First-principles data

Crystal	Space group	System	Method	Remark	Highest Γ-point phonon frequency [1/cm]
Hf2Zr2P	P-3m1	-	hybrid DFT (HSE06)	without LO-TO splitting	384
MgGeN2	R3m	under uniaxial strain of +1% in the [0001] direction, other dimensions fixed	DFT-PBEsol	without LO-TO splitting	815
SrZn2PtGe	I4mm	-	PET-OMat-S (machine-learned potential)	without LO-TO splitting	209
Zn2SiSeS3	P1	-	DFT-PBEsol	without LO-TO splitting	509